DFT results

Compound  Symmetry  Method  Formation energy [eV per atom]
Ca3Zn2Ge3  Cmcm, no. 63  r2SCAN  -0.61
Cs2CuPS4  Fddd, no. 70  r2SCAN+rVV10  -0.91